Computed values

Compound	System	Theory	min. Ru-Al bond distance [Å]	Maximum bond distance r_max(Ru–Al) [Å]	d_min(Ru–Ru) [Å]	Upper end of the Ru–Ru bond-length range [Å]	Substrate–adsorbate bond distance d(Ru–N) [Å]
clean RuAl(110) surface	surface Ru atom (bonded to 6 Al and 4 Ru, and to N of the adsorbate; 0.3 Å above the adsorbate-free surface's top heavy atom; one of 2 alike) beside intact adsorbed ZrCp(NMe2)3, coverage = 1.00/nm2	r2SCAN+rVV10	2.57	2.73	2.90	3.16	2.21